First-principles data

| formula | space group | theory | remark | ΔEf [eV/atom] |
|---|---|---|---|---|
| LaScGa2 | Fm-3m | HSE06 | doubtful: it includes the strain energy of another functional's geometry | -0.59 |
| Ta2NiPd3Au2 | C222 | r²SCAN | - | -0.27 |